Calculated properties

| compound | symmetry | system | method | remark | largest spin moment on one atom [μB] |
|---|---|---|---|---|---|
| GeSi2N4 | Cc | Sb substituting for Si (site 2 of 2), 1 in 8 | TASK | - | 0.204 |
| CoFe | P-6m2 | (11-20) surface, 3.6 Å film | PBE | doubtful | 2.793 |
| Co2TiSnO6 | R3 | - | PBE | - | 2.634 |
| YCeAg2Se4 | C2/m, no. 12 | - | PBEsol | - | 0.938 |